First-principles data

[PET-MAD-S 1.6 (machine-learned potential)] Rh2Pd in I4/mmm, (100) surface, 4.0 Å film: surface energy σ = 2.3 J/m²
[DFT-r2SCAN] In2Mg in No. 15, (001) surface plane, film 6.9 angstroms in thickness: average nearest-neighbour interatomic distance = 3.173 Å, slab thickness between the outermost nuclei = 4.816 Å, shortest interatomic distance d_min = 3.143 Å
[PET-OMAD-S (machine-learned potential)] PdSr3Ba2 in No. 71: enthalpy of formation = -0.2 eV per atom
[sX-LDA] BaMgO2 in Pnma: calculated band gap = 4.6 eV
[DFT-r2SCAN] AlGa2AsSb2 in No. 21: calculated width of the largest electronic gap close to EF = 0.622 eV, calculated E_LUMO − E_HOMO = 0.622 eV
[DFT (LDA)] ordered GaTe0.5Se0.5 in No. 2, Cd incorporated on the Ga sublattice (site 3 of 4), 1-in-16 replacement (remark: doubtful): total spin magnetic moment of the cell = 0.000 μB, maximum atom-resolved spin moment = 0.000 μB
[DFT-r2SCAN] Cu3Ge in No. 139: enthalpy of formation = 0.0 eV per atom
[DFT-HSE06] Al8PAs6Sb in Pmm2, Te substituting for Sb, 1 in 4 (remark: doubtful: it includes the strain energy of another functional's geometry): substitution energy E_sub = 0.3 eV
[DFT-HSE06] TlO3Cl in No. 160, neutral Tl vacancy defect, simulation box of 35 atoms (remark: doubtful): total spin magnetic moment of the cell = 0.000 μB, maximum atom-resolved spin moment = 0.000 μB
[DFT-PBEsol] Ta4NiP in P4/mcc, (101) surface, 3.8 Å film: electronic DOS in a window of about ±0.2 eV centered on the Fermi energy = 0.941 states/eV per atom
[DFT-PBEsol] PuPt2 in Fd-3m, neutral Pt-on-Pu antisite, 24-atom cell: average outward displacement of the defect's nearest neighbors = -0.031 Å, largest displacement of a host atom = 0.169 Å
[HISS] Cd2GeAs4 in No. 62 (remark: doubtful: the k-points may have missed a band edge, or a crossing of bands): calculated width of the largest electronic gap close to EF = 1.065 eV, calculated E_LUMO − E_HOMO = 1.065 eV
[rVV10] Sn3TaS8 in No. 12 (remark: without LO-TO splitting): ω_max(Γ) = 326 cm⁻¹
[r2SCAN-L] Ta2Ti3C4 in No. 12, Nb incorporated on the Ta sublattice, 1-in-6 replacement (remark: doubtful: it includes the strain energy of another functional's geometry): substitution energy E_sub = 0.1 eV
[HSEsol] PtSTe in Pm: electronic DOS in a window of about ±0.4 eV centered on the Fermi energy = 0.208 states/eV per atom
[DFT-HSE06] Ni2MnSc3 in No. 123, (110) surface plane, film 8.8 angstroms in thickness: electronic DOS in a window of about ±0.2 eV centered on the Fermi energy = 0.497 states/eV per atom, spin polarization ratio near the Fermi energy = 13.71 %, maximum atom-resolved spin moment = 4.161 μB